Simulation summary

compound & space group & method & result & expt. \\
\hline
K2NaMoO5 & Pbcm & r2SCAN+U & density 2.97 g/cm³; energy above the convex hull of competing phases 133 meV atom⁻¹ & - \\
LaVO3 & Pnma & r2SCAN+U & density 6.50 g/cm³; energy above the convex hull of competing phases -64 meV atom⁻¹ & - \\
Sb2O3 & Fd-3m & r2SCAN & density 5.37 g/cm³; energy above the convex hull of competing phases -57 meV atom⁻¹; cohesive energy of the solid 4.13 eV/atom & density = 5.5837 g/cm³ (senarmontite, cubic, 299 K, X-ray density); Sb2O3 (phase not stated): cohesive energy = 4.14 eV per atom (heats of formation) \\
Mn3O2(TeO3)2 & C2/m & r2SCAN+U+rVV10 & density 4.90 g/cm³; energy above the convex hull of competing phases 55 meV atom⁻¹ & - \\